DFT results

## isolated system of one neutral sulfur atom and one neutral selenium atom, lowest-energy electronic solution found, vs. two non-interacting atoms
scalar-relativistic MP2 results
remark: not checked against measurements
interaction energy ΔE_int at 0.4 Å: 1980.5 eV
interaction energy ΔE_int at 0.45 Å: 1464.9 eV
interaction energy ΔE_int at 0.5 Å: 1092.8 eV
interaction energy ΔE_int at 0.6 Å: 602.4 eV
interaction energy ΔE_int at 0.7 Å: 353.4 eV
interaction energy ΔE_int at 0.8 Å: 221.8 eV

## isolated system of one neutral selenium atom and one neutral barium atom, lowest-energy electronic solution found, vs. two non-interacting atoms
scalar-relativistic ωB97M-V results
remark: not checked against measurements
interaction energy ΔE_int at 0.7 Å: 922.8 eV
interaction energy ΔE_int at 0.8 Å: 559.0 eV
interaction energy ΔE_int at 0.9 Å: 352.3 eV
interaction energy ΔE_int at 1 Å: 232.2 eV
interaction energy ΔE_int at 1.1 Å: 157.6 eV
interaction energy ΔE_int at 1.2 Å: 108.3 eV

## an isolated pair of neutral Kr and Mo atoms, lowest electronic state found, relative to the separate atoms
scalar-relativistic LDA results
remark: not checked against measurements
interaction energy ΔE_int at 1.3 Å: 55.03 eV
interaction energy ΔE_int at 1.4 Å: 36.88 eV
interaction energy ΔE_int at 1.5 Å: 24.53 eV
interaction energy ΔE_int at 1.6 Å: 16.29 eV
interaction energy ΔE_int at 1.8 Å: 7.118 eV
interaction energy ΔE_int at 2 Å: 3.166 eV

## isolated system of one neutral silicon atom and one neutral zinc atom, lowest-energy electronic solution found, vs. two non-interacting atoms
scalar-relativistic PBE0 results
remark: not checked against measurements
interaction energy ΔE_int at 1.8 Å: 1.191 eV
interaction energy ΔE_int at 2 Å: -0.299 eV
interaction energy ΔE_int at 2.2 Å: -0.844 eV

## an isolated pair of neutral O and Nb atoms, lowest electronic state found, relative to the separate atoms
scalar-relativistic LDA results
remark: not checked against measurements
interaction energy ΔE_int at 1 Å: 31.83 eV
interaction energy ΔE_int at 1.1 Å: 14.21 eV
interaction energy ΔE_int at 1.2 Å: 3.649 eV
interaction energy ΔE_int at 1.3 Å: -2.757 eV
interaction energy ΔE_int at 1.4 Å: -6.520 eV

## isolated system of one neutral carbon atom and one neutral hafnium atom, lowest-energy electronic solution found, vs. two non-interacting atoms
scalar-relativistic r2SCAN results
remark: not checked against measurements; lacks spin-orbit coupling, which matters here
interaction energy ΔE_int at 0.8 Å: 119.5 eV
interaction energy ΔE_int at 0.9 Å: 68.55 eV
interaction energy ΔE_int at 1 Å: 39.15 eV
interaction energy ΔE_int at 1.1 Å: 21.43 eV
interaction energy ΔE_int at 1.2 Å: 10.82 eV
interaction energy ΔE_int at 1.3 Å: 4.291 eV

## isolated system of one neutral fluorine atom and one neutral thallium atom, lowest-energy electronic solution found, vs. two non-interacting atoms
scalar-relativistic PBE0 results
remark: not checked against measurements
interaction energy ΔE_int at 0.6 Å: 628.1 eV
interaction energy ΔE_int at 0.7 Å: 365.6 eV
interaction energy ΔE_int at 0.8 Å: 220.8 eV

## an isolated pair of neutral Si and Os atoms, lowest electronic state found, relative to the separate atoms
scalar-relativistic MP2 results
remark: not checked against measurements; lacks spin-orbit coupling, which matters here
interaction energy ΔE_int at 0.9 Å: 186.7 eV
interaction energy ΔE_int at 1 Å: 115.3 eV
interaction energy ΔE_int at 1.1 Å: 71.18 eV
interaction energy ΔE_int at 1.2 Å: 43.55 eV
interaction energy ΔE_int at 1.3 Å: 26.91 eV
interaction energy ΔE_int at 1.4 Å: 15.34 eV